First-principles data

DFT-PBEsol predicts that wurtzite ZnO with Hf on 2.08% of the cation sites and compensating vacancies on 2.08% of the cation sites (stress-free, one quasi-random Zn46HfO48 cell) (remark: the same calculation in r2SCAN+rVV10 missed its lab check; the gap is narrow, which makes responses unsure) has an optical dielectric constant normal to the c-axis of 5.16 and a high-frequency dielectric constant parallel to the c axis of 5.15.
DFT-r2SCAN gives an O atom (bonded to 4 In; 2.46 Å from the defect) at an O vacancy (charge 0; the missing O was bonded to 3 In and 1 Zn; nearest metals In at 1.3 Å, In at 2.1 Å, Zn at 2.2 Å, In at 2.9 Å and Ga at 3.0 Å) in amorphous InGaZnO$_{4}$ (a-InGaZnO$_{4}$) (remark: such values missed their lab check; a learned potential made the glass) a C_Q(¹⁷O) of -2.02 MHz and an EFG asymmetry parameter η of 0.65.
HSE06 on r²SCAN geometries gives Te-substituted 3C-SiC (F-43m) at a doping level of 1.5×10²¹ atoms/cm³ (3.12% of Si lattice positions) (neutral impurities periodically arranged on sites of -43m symmetry, undoped crystal's r2SCAN cell dimensions, no spin-orbit interaction) (remark: not checked against measurements; another form is close in energy, and other methods may prefer it) a dopant-induced VB edge shift (host-core reference) of -0.108 eV, a spectral weight retained by the valence band edge of 99 %, a percentage contribution of tellurium to the valence band maximum (VBM) of 0.9 %, a ΔE$_{C}$ on doping (host-core aligned) of -0.279 eV, a band-unfolding weight of the CBM state of 98 % and a Te-projected weight of the conduction-band edge of 12 %.
PBEsol ΔSCF on r²SCAN+rVV10 geometries predicts that an O atom (in CHO2; bonded to C, and to Mo of the surface; accepting an H bond from O) of reacted HCOOH (split into CHO2 (on Mo) and H (on O)) on Mo(110), with half a layer of O in threefold hollows (2×1) (coverage 0.89 per nm²) (remark: not checked against measurements; other products may be lower) has an O 1s BE shift (after adding the work function of the surface without adsorbates, reference: O attached to C in HCOOH vapor) of -1.63 eV.
ωB97X-D3(BJ) predicts that gaseous AlF3(py)⁺ (doublet, cation of: trifluoro(pyridine)aluminium) has a ZPVE of 2.642 eV.
r²SCAN-D4//ωB97X-D3(BJ) predicts that the gas-phase ion-pair formation e⁻ + OCH2CF3 → CF3CH2⁺ (rearranged) + O⁻ + e⁻ (parent molecule: 2,2,2-trifluoroethoxyl radical) (remark: not checked against measurements) has a thermochemical threshold at 0 K of 11.46 eV.
rev-vdW-DF2 predicts that lone Ni atom on a substrate-free pristine 1H-NbS$_{2}$ single layer (relaxed adsorption geometry) has an atoms-in-molecules (AIM) charge on Ni of 0.26 e, a Ni magnetic moment (Hirshfeld) of 0.00 Bohr magnetons, a total magnetic moment of 0 Bohr magnetons, a shortest nickel–sulfur distance of 2.11 Å and a shortest nickel–niobium distance of 2.74 Å.
detailed balance with unit sticking on RPBE//rev-vdW-DF2 gives C$_{2}$H$_{4}$ adsorbed on CoSi(100) exposing both Co and Si atoms (remark: the same calculation in rev-vdW-DF2 missed its lab check on binding energies) a log10 of the desorption rate constant in s⁻¹ at 200 °C of 9.6, a log10 of the desorption rate constant in s⁻¹ at 300 °C of 10.8 and a log10 of the desorption rate constant in s⁻¹ at 400 °C of 11.5.
PBEsol + transition-state theory with r²SCAN vibrations predicts that Ni2Al3 (P-3m1) (stoichiometric crystal) (remark: the same calculation in r2SCAN missed its lab check on diffusion in compounds; leaves out a mechanism that could be faster; a lower path may exist) has an Arrhenius activation energy of the c-axis mass-transport diffusion coefficient of Ni (not the tracer coefficient) at 300 °C of 3.33 eV, a log10 D_Ni (cm²/s) at 100 °C, ∥ c, net transport, not tracer of -45.5, a log10 D_Ni (cm²/s) at 300 °C, ∥ c, net transport, not tracer of -29.8 and a log10 D_Ni (cm²/s) at 400 °C, ∥ c, net transport, not tracer of -25.4.
DD-r²SCAN gives antisite nitrogen on the silicon sublattice in β-Si$_{3}$N$_{4}$ (total magnetic moment 1 μB for q = -4 and 0 μB for q = -5) (remark: one charge is never the lowest (negative U); the same atoms are lower as another defect; an unsure charge correction) a generalised configuration coordinate offset ΔQ between the -4 and -5 charge states of 3.44 amu^½ Å and a maximum atomic displacement between charge states -4 and -5 of 0.58 Å.
DFT-r2SCAN gives an interstitial rhodium atom in monoclinic HfO$_{2}$ (P2$_{1}$/c, #14) (charge state +3) (remark: such values missed their lab check, which had only other elements; the frozen core may make Hf's shifts 10 to 20% too large) a Hf 4f ΔBE (initial state, defective minus perfect crystal, 2-atom average at 2.6 Å from the defect center) of 0.60 eV, a Hf 4f ΔBE (initial state, defective minus perfect crystal, 2-atom average at 3.0 Å from the defect center) of 0.78 eV and a Hf 4f ΔBE (initial state, defective minus perfect crystal, 2-atom average at 3.3 Å from the defect center) of 0.56 eV.
rev-vdW-DF2 predicts that the reaction CH3* → CH2* + H* on Ru(0001) precovered with 6.9 CH3 per nm² (1.02 nm² cell) (remark: this method missed its lab check on clean surfaces' barriers) has a forward barrier E$_{a}$,fwd, referenced to the adsorbed reactant of 0.65 eV, a reverse activation energy relative to the separately adsorbed products of 0.39 eV and a transition-state destabilisation relative to the clean surface, both energies referenced to the gas (positive = less stable) of 0.67 eV.
r²SCAN+rVV10 predicts that iron-doped Hf$_{0.5}$Zr$_{0.5}$O$_{2}$ in the polar Pca2_1 phase, Fe on 12.5% of cation sites with compensating V_O on 3.12% of O sites (stress-free, Hf$_{14}$Zr$_{14}$Fe$_{4}$O$_{62}$ SQS supercell, one configuration) has a mean Bader charge on Fe atoms of 1.87 e, a mean Bader charge on Hf atoms of 2.72 e, a mean Bader charge on Zr atoms of 2.68 e and a mean Bader charge on O atoms of -1.34 e.
DFT-r2SCAN gives an O atom (bonded to 2 In and 1 Ga; 3.77 Å from the defect) at an O vacancy holding two H (charge 0; as two H on metals; the missing O was bonded to 2 In, 1 Ga and 1 Zn; nearest metals In at 1.8 Å, Ga at 2.1 Å, Zn at 2.4 Å, In at 2.4 Å and In at 3.4 Å) in In-Ga-Zn oxide (amorphous, 2:3:1 metal atomic ratio) (remark: not checked against measurements; a learned potential made the glass; with the core hole its sign may differ) an O 1s BE shift (initial state only) vs. mean O BE of the defect-free film of 0.06 eV and an initial-state chemical shift of the O 1s XPS binding energy from the same atom's defect-free value of -0.01 eV.
RPBE on rescaled r²SCAN geometries gives an isolated 1.05 nm thick (110) slab of RhAl intermetallic (Pm$\bar{3}$m, #221) (5-atomic-layer-thick film) a DOS at E$_{F}$ of 0.360 states/(eV atom).
r²SCAN ΔSCF on r²SCAN+rVV10 geometries predicts that a Hf atom (in Cl2H2HfN; bonded to N and 2 Cl, and to 2 O of the surface) of the adsorbed product of the step O-HfCl3* + NH3 → O-HfCl2(NH2)* + HCl (earlier: HfCl4 binds at O-H and loses Cl as HCl) on α-cristobalite SiO$_{2}$(101) surface with 4.9 single silanol groups per nm² (at a coverage of 0.61/nm²) (remark: not checked against measurements; the product may have lower forms; less sure for a transition metal in a compound) has a Hf 4f7/2 CLS relative to Hf coordinated to 4 Cl in an isolated HfCl$_{4}$ molecule of -1.29 eV, a Hf 4f7/2 CLS in the initial-state approximation, relative to Hf bonded to 4 Cl in an isolated HfCl$_{4}$ molecule of -0.79 eV and a final-state contribution to the Hf 4f7/2 core-level shift relative to Hf bonded to 4 Cl in gas-phase HfCl$_{4}$ of -0.50 eV.
ωB97X-D3(BJ) predicts that the product complex of the gas-phase reaction HfCpCl3 + Si(OCH3)(OSiH3)3 → Hf(OSi(OSiH3)3)Cl3 + cyclo[CH(CH3)CHCHCHCH] (singlet; second reactant: a molecular model of a methoxy group; surface modeled: silica) has an entropy change from the isolated reactants at 298 K and 1 bar of -243.2 J/(mol K), an internuclear distance R(Hf–Si) of the additional bond between the two reactant fragments of 3.55 Å, a Hf-Si Mayer bond order (extra bond between the reactants) of 0.12, an internuclear distance R(Hf–H) of the additional bond between the two reactant fragments of 2.34 Å, a Hf-H Mayer bond order (extra bond between the reactants) of 0.17 and a Σq_Hirshfeld (atoms of reactant 1) of 0.22 e.
DFT-r2SCAN gives an O atom (bonded to 2 In and 1 Zn; 3.70 Å from the defect) at an O vacancy holding two H (charge +2; as one H on metal and a hydroxyl; the missing O was bonded to 3 In and 1 Zn; nearest metals Zn at 1.8 Å, In at 2.1 Å, In at 2.4 Å, In at 2.4 Å and Ga at 3.8 Å) in In-Ga-Zn oxide (amorphous, 2:1:1 metal atomic ratio) (remark: such values missed their lab check; a learned potential made the glass) a C_Q(¹⁷O) of 2.76 MHz and an EFG asymmetry parameter η of 0.54.
r²SCAN+rVV10//rev-vdW-DF2 predicts that Cr23C6-type Ni$_{23}$B$_{6}$ (remark: not checked against measurements) has a ΔH$_{f}$(298 K), harmonic approximation of -0.177 eV per atom.
PBE0-D3(BJ)/SMD//B3LYP-D4 with no outer waters gives the aqueous conversion of [WO(C$_{6}$H$_{4}$O$_{2}$)(OH)$_{2}$(H$_{2}$O)] and C$_{6}$H$_{6}$O$_{2}$ into [WO(C$_{6}$H$_{4}$O$_{2}$)(C$_{6}$H$_{5}$O$_{2}$)(OH)] with elimination of 2 H$_{2}$O (ligand, in any protonation state: catecholate) (remark: not checked against measurements, and ωB97M-V/SMD's mean absolute error on binding constants is 8.1 log units) a logarithmic equilibrium constant log K at 25 °C of 0.8.
DFT (LDA) predicts that Mg-Sn co-doped wurtzite AlN with 12.5% Mg and 12.5% Sn on the cation sites (stress-free, Al$_{36}$Mg$_{6}$Sn$_{6}$N$_{48}$ SQS supercell, one configuration) (remark: the same calculation in r2SCAN+rVV10 missed its lab check) has a k$_{t}$^2 of 9.5 %.
rev-vdW-DF2 predicts that an ordered monolayer of the carboxylic acid C9H18O2 (R-COOH → RCOO* + ½ H2, R = octyl) on bare Ag(111) substrate (molecular coverage 3.97 nm⁻², 2 per periodic cell) (remark: this kind of calculation missed its lab check) has a height of the monolayer's topmost atom above that of the uncoated surface, excluding hydrogen atoms of 9.8 Å.
DFT-r2SCAN predicts that the 11 O atoms (those within 4 Å of the defect) at an O vacancy (charge 0; the missing O was bonded to 3 In; nearest metals In at 1.6 Å, In at 2.0 Å, In at 2.3 Å, In at 3.6 Å and In at 3.6 Å) in amorphous In-Zn oxide (In:Zn = 2:1) (remark: not checked against measurements; a learned potential made the glass; it may ionize in a larger cell) has a mean initial-state chemical shift in O 1s binding energy with respect to the same sites in the defect-free host of 0.05 eV.
ωB97X-D3(BJ) gives gaseous InMe2(SMe) (name: (methanethiolato)dimethylindium) a stockholder (Hirshfeld) charge on In of 0.56 e, a sum of Hirshfeld atomic charges within each CH3 ligand of -0.17 e and a Hirshfeld charge on the methanethiolato ligand of -0.22 e.
DFT-r2SCAN gives carbon on the aluminum site paired with fluorine on the oxygen site in alpha-Al$_{2}$O$_{3}$ (charge +2, C1 symmetry, atom: the defect's C, with 3 O as neighbours) a largest principal self-force constant with all other atoms frozen of 68.0 eV/Å², an on-site force constant along the intermediate principal axis (all other atoms fixed) of 65.7 eV/Å² and an on-site IFC (softest axis, other atoms fixed) of 23.4 eV/Å².
r²SCAN-D4//ωB97X-D3(BJ) gives the gas-phase dissociation SiCl(OH)3 → SiCl(OH)2 + OH (remark: not checked against measurements) a BDE(0 K) of 5.50 eV.
DFT (LDA) predicts that polar orthorhombic (space group No. 29) Hf$_{0.5}$Zr$_{0.5}$O$_{2}$ with Sn on 6.25% of cation sites and uncompensated V_O on 1.56% of the O sublattice (stress-free, Hf$_{15}$Zr$_{15}$Sn$_{2}$O$_{63}$ SQS supercell, one configuration) (remark: not checked against measurements) has an average clamped static dielectric constant of 23.3, a ⟨ε$_{∞}$⟩ of 5.44, a low-frequency dielectric constant along [100], the long axis, at constant strain of 20.5, a strain-clamped static dielectric constant ε$_{bb}$ of 24.8 and an ε$_{c}$ at fixed strain (static, polar axis) of 24.4.
detailed balance with unit sticking on r²SCAN+rVV10//rev-vdW-DF2 predicts that SiF$_{3}$I adsorbed on NiSi(111) exposing both Ni and Si atoms (remark: the same calculation in rev-vdW-DF2 missed its lab check on binding energies) has a log10 of the desorption rate constant in s⁻¹ at 200 °C of 12.1, a log10 of the desorption rate constant in s⁻¹ at 300 °C of 12.7 and a log10 of the desorption rate constant in s⁻¹ at 400 °C of 13.1.
LAK on r²SCAN geometries predicts that 3.0×10²¹ cm⁻³ N-doped SiC (polytype 4H, P63mc, C-site dopant fraction 6.25%) (ordered array of neutral impurities on quasi-cubic (k) sites, 4 nearest-neighbor Si, pure host's r2SCAN lattice, local symmetry 3m, spin-orbit coupling neglected) (remark: the same calculation in HSE06 missed its lab check; another form is close in energy, and other methods may prefer it) has an optical effective mass along the c axis (undoped host, rigid bands, same electron concentration) of 1.39 m_0 and a Drude effective mass transverse to the c axis of the dopant-free host with the same number of electrons in rigid bands of 0.398 m_0.
r²SCAN+rVV10 on rev-vdW-DF2 geometries gives lone Mg atom on a substrate-free pristine 1H-TaS$_{2}$ single layer (remark: this method missed its lab check; noisy, as this method makes the sheet falsely magnetic) a binding energy at the most stable site, relative to the free atom (positive = bound) of 2.67 eV and an E$_{TS}$ (through-sheet penetration, free atom = 0) of 1.80 eV.
ωB97M-V//ωB97X-D3(BJ) predicts that gaseous SiMe2 (name: dimethylsilicon) has an EA_ad of 0.32 eV.
DFT-HSE06 predicts that nitrogen on the arsenic site paired with an interstitial hydrogen atom in cubic GaAs (most stable configuration of each charge state) has an E(0/+1) - E$_{VBM}$ of 1.01 eV, a ∂(ε(+1/0) − E$_{VBM}$)/∂P of -14 meV/GPa and a pressure coefficient of the (+1/0) transition level relative to the conduction band, as depth below the CBM of 132 meV/GPa.